tin at a coherent Σ3 (111)[11̄0] twin boundary in face-centered cubic rhodium, 1.33 solute atoms/nm² | RPBE (remark: the same calculation in r2SCAN missed its lab check; the solute's site lies off the boundary plane) | solute segregation energy from its most stable site in bulk Rh to the most favourable segregation site (negative for exothermic segregation): -0.03 eV